crystal	space group	system	method	remark	result
V7Ga4O16(0001) surface	R-3m	-	r2SCAN	on (0001), next to Ga and O	H2 dissociation barrier starting from the gas-phase molecule at the r2SCAN level 0.57 eV; energy barrier for H2 dissociation from the molecularly adsorbed state (r²SCAN) 0.70 eV; DFT-r2SCAN transition-state energy for bond cleavage in H2 0.57 eV; E_ads(dissociated H2, adjacent fragments, r2SCAN) -1.32 eV
CuAu-ordered copper indium sulfide(1 1 2) surface	P-4m2	-	r2SCAN	on (112), next to In and S	H2 dissociation barrier starting from the gas-phase molecule at the r2SCAN level 0.56 eV; energy barrier for H2 dissociation from the molecularly adsorbed state (r²SCAN) 0.62 eV; DFT-r2SCAN transition-state energy for bond cleavage in H2 0.56 eV; E_ads(dissociated H2, adjacent fragments, r2SCAN) -0.19 eV
MoZr2CN(0 0 1) surface	P4/nmm	-	r2SCAN	on (001), next to N and Zr	H2 dissociation barrier starting from the gas-phase molecule at the r2SCAN level 0.63 eV; energy barrier for H2 dissociation from the molecularly adsorbed state (r²SCAN) 0.74 eV; DFT-r2SCAN transition-state energy for bond cleavage in H2 0.63 eV; E_ads(dissociated H2, adjacent fragments, r2SCAN) 0.54 eV
TiHf6N8(1 0 0) surface	Fm-3m	-	r2SCAN	on the Hf2TiN4 side of (100), next to Hf and N	H2 dissociation barrier starting from the gas-phase molecule at the r2SCAN level 0.2 eV; energy barrier for H2 dissociation from the molecularly adsorbed state (r²SCAN) 0.38 eV; DFT-r2SCAN transition-state energy for bond cleavage in H2 0.20 eV; E_ads(dissociated H2, adjacent fragments, r2SCAN) -0.45 eV
RbWO3	Pm-3m	(211) surface	r2SCAN	on (211), next to O and Rb	H2 dissociation barrier starting from the gas-phase molecule at the r2SCAN level 0.66 eV; DFT-r2SCAN transition-state energy for bond cleavage in H2 0.66 eV
Fe2MnGe3(0 0 1) surface	Cmmm	-	r2SCAN	on the MnFe2Ge side of (001), next to Mn	H2 dissociation barrier starting from the gas-phase molecule at the r2SCAN level 0.03 eV; DFT-r2SCAN transition-state energy for bond cleavage in H2 0.03 eV
Ru3OsP4	Pm	(011) surface	r2SCAN	on the first side of (011), nearest to Os	H2 dissociation barrier starting from the gas-phase molecule at the r2SCAN level 0.08 eV
BaPbO2	C2/c	(11-2) surface	r2SCAN	on (11−2), nearest to Ba and O	H2 dissociation barrier starting from the gas-phase molecule at the r2SCAN level 0.43 eV; energy barrier for H2 dissociation from the molecularly adsorbed state (r²SCAN) 0.50 eV; DFT-r2SCAN transition-state energy for bond cleavage in H2 0.43 eV
Ti3Mg5Li2O5N3F2(0 0 1) surface	P4mm	-	r2SCAN	on the first side of (001), next to Li	H2 dissociation barrier starting from the gas-phase molecule at the r2SCAN level 2.98 eV; E_ads(dissociated H2, adjacent fragments, r2SCAN) 2.51 eV; DFT-r2SCAN transition-state energy for bond cleavage in H2 2.98 eV
half-Heusler IrTiAs(1 1 0) surface	-	-	r2SCAN	on (110), with the saddle 0.26 eV below the gas	H2 dissociation barrier starting from the gas-phase molecule at the r2SCAN level 0 eV
Zr2Si3Se(0 1 0) surface	Cmcm	-	r2SCAN	on (010), next to Se and Zr	H2 dissociation barrier starting from the gas-phase molecule at the r2SCAN level 1.99 eV; DFT-r2SCAN transition-state energy for bond cleavage in H2 1.99 eV; E_ads(dissociated H2, adjacent fragments, r2SCAN) 1.72 eV
Hg2Hf3C2(0001) surface	R-3m	-	r2SCAN	on (0001), nearest to Hg	H2 dissociation barrier starting from the gas-phase molecule at the r2SCAN level 0.65 eV
CaPdAs	Pnma	(101) surface	r2SCAN	on (101), nearest to Pd	H2 dissociation barrier starting from the gas-phase molecule at the r2SCAN level 0.21 eV
Hf3Sn2B3	P-6m2	(0001) surface	r2SCAN	on (0001), next to Sn	H2 dissociation barrier starting from the gas-phase molecule at the r2SCAN level 0.79 eV; DFT-r2SCAN transition-state energy for bond cleavage in H2 0.79 eV; E_ads(dissociated H2, adjacent fragments, r2SCAN) 0.18 eV
ZnRhLiGe(1 1 0) surface	F-43m	-	r2SCAN	on (110), nearest to Rh	H2 dissociation barrier starting from the gas-phase molecule at the r2SCAN level 0.18 eV
RuSbAs(1 0 0) surface	P2_1/c	-	r2SCAN	on (100), nearest to Ru	H2 dissociation barrier starting from the gas-phase molecule at the r2SCAN level 0.39 eV; E_ads(dissociated H2, adjacent fragments, r2SCAN) 0.10 eV
InCu4Mg(1 0 0) surface	F-43m	-	r2SCAN	on (100), nearest to Cu	H2 dissociation barrier starting from the gas-phase molecule at the r2SCAN level 0.15 eV; DFT-r2SCAN transition-state energy for bond cleavage in H2 0.15 eV; E_ads(dissociated H2, adjacent fragments, r2SCAN) -0.78 eV
Pb3SnTe4	Pm-3m	(110) surface	r2SCAN	on (110), next to Sn and Te	H2 dissociation barrier starting from the gas-phase molecule at the r2SCAN level 1.57 eV; DFT-r2SCAN transition-state energy for bond cleavage in H2 1.57 eV
PbY2O2	I4/mmm	(103) surface	r2SCAN	on (103), next to Pb and Y	H2 dissociation barrier starting from the gas-phase molecule at the r2SCAN level 0.44 eV; energy barrier for H2 dissociation from the molecularly adsorbed state (r²SCAN) 0.60 eV; DFT-r2SCAN transition-state energy for bond cleavage in H2 0.44 eV; E_ads(dissociated H2, adjacent fragments, r2SCAN) -0.15 eV
FeAsP	P212121	(102) surface	r2SCAN	on (102), nearest to As and Fe	H2 dissociation barrier starting from the gas-phase molecule at the r2SCAN level 0.39 eV; energy barrier for H2 dissociation from the molecularly adsorbed state (r²SCAN) 1.15 eV; DFT-r2SCAN transition-state energy for bond cleavage in H2 0.39 eV; E_ads(dissociated H2, adjacent fragments, r2SCAN) -0.53 eV
Pu2C3-type yttrium sesquicarbide(1 1 0) surface	-	-	r2SCAN	on the first side of (110), with the saddle 0.15 eV below the gas	H2 dissociation barrier starting from the gas-phase molecule at the r2SCAN level 0 eV
Sc4Ir3Hg2	I4/mmm	(001) surface	r2SCAN	on (001), nearest to Hg	H2 dissociation barrier starting from the gas-phase molecule at the r2SCAN level 1.49 eV; DFT-r2SCAN transition-state energy for bond cleavage in H2 1.49 eV; E_ads(dissociated H2, adjacent fragments, r2SCAN) 1.00 eV
CoSbSe(1 1 0) surface	Pmn2_1	-	r2SCAN	on (110), next to Co and Sb	H2 dissociation barrier starting from the gas-phase molecule at the r2SCAN level 0.25 eV; energy barrier for H2 dissociation from the molecularly adsorbed state (r²SCAN) 0.64 eV; DFT-r2SCAN transition-state energy for bond cleavage in H2 0.25 eV; E_ads(dissociated H2, adjacent fragments, r2SCAN) 0.15 eV
CrRbO2(10-11) surface	R-3m	-	r2SCAN	on (10−11), nearest to Cr and O	H2 dissociation barrier starting from the gas-phase molecule at the r2SCAN level 0.11 eV; energy barrier for H2 dissociation from the molecularly adsorbed state (r²SCAN) 0.25 eV; DFT-r2SCAN transition-state energy for bond cleavage in H2 0.11 eV; E_ads(dissociated H2, adjacent fragments, r2SCAN) -0.40 eV
Al2Tl2Cd2Ti9C5(0001) surface	R3m	-	r2SCAN	on the first side of (0001), next to Cd	H2 dissociation barrier starting from the gas-phase molecule at the r2SCAN level 1.2 eV; E_ads(dissociated H2, adjacent fragments, r2SCAN) 0.28 eV; DFT-r2SCAN transition-state energy for bond cleavage in H2 1.20 eV
Pd6Ge2Bi(11-22) surface	P-62m	-	r2SCAN	on the PdGe side of (11−22), with the saddle 0.22 eV below the gas	H2 dissociation barrier starting from the gas-phase molecule at the r2SCAN level 0 eV
Na6Bi2O	R-3	(10-14) surface	r2SCAN	on (10−14), nearest to Na and O	H2 dissociation barrier starting from the gas-phase molecule at the r2SCAN level 0.06 eV; DFT-r2SCAN transition-state energy for bond cleavage in H2 0.06 eV
Ti8Hg4Mg8O11(0001) surface	R-3m	-	r2SCAN	on (0001), next to Hg	H2 dissociation barrier starting from the gas-phase molecule at the r2SCAN level 2 eV; E_ads(dissociated H2, adjacent fragments, r2SCAN) 1.51 eV; DFT-r2SCAN transition-state energy for bond cleavage in H2 2.00 eV
Zn2Sn2Sb3As	C2	(100) surface	r2SCAN	on (100), next to Sb and Sn	H2 dissociation barrier starting from the gas-phase molecule at the r2SCAN level 0.89 eV; E_ads(dissociated H2, adjacent fragments, r2SCAN) 0.62 eV; DFT-r2SCAN transition-state energy for bond cleavage in H2 0.89 eV
orthorhombic magnesium silicon nitride(1 0 0) surface	Pna2_1	-	the study of a molecule's splitting in DFT (r²SCAN, on a path from the gas that only a learned potential relaxed)	on (100)	H2 dissociation barrier starting from the gas-phase molecule at the r2SCAN level 0 eV
La3Cu4Sn4	Immm	(110) surface	r2SCAN	on (110), next to La and Sn	H2 dissociation barrier starting from the gas-phase molecule at the r2SCAN level 0.31 eV; energy barrier for H2 dissociation from the molecularly adsorbed state (r²SCAN) 0.46 eV; DFT-r2SCAN transition-state energy for bond cleavage in H2 0.31 eV; E_ads(dissociated H2, adjacent fragments, r2SCAN) 0.01 eV
Sn4Cd4AgRh4Li3(1 0 1) surface	P-42m	-	r2SCAN	on the LiRh3Cd2Sn2 side of (101), nearest to Rh	H2 dissociation barrier starting from the gas-phase molecule at the r2SCAN level 0.08 eV